{"formula": "HF on Pt(111) with one fcc-hollow O per four surface Pt atoms in a (2×2) arrangement", "case": "adsorbed as the whole molecule, 0.94 per square nanometre", "xc": "rev-vdW-DF2", "remark": "not checked against measurements", "adsorption energy (negative if bound) [eV]": -0.23}
{"formula": "a free-standing (100) film of 6 cation layers cut from non-polar orthorhombic (Pbcn) Hf0.5Zr0.5O2", "case": "indexed on a 4.9 × 5.7 × 5.2 Å cell, Hf and Zr in alternate planes, with 1 H2O taken up on each face per 30 Å² cell", "xc": "r²SCAN+rVV10", "remark": "not checked against measurements", "polar displacement of the cations relative to the anions in the film's middle (in-plane magnitude) [Å]": 0.023, "polar displacement of the cations relative to the anions in the film's middle (out-of-plane magnitude) [Å]": 0.000}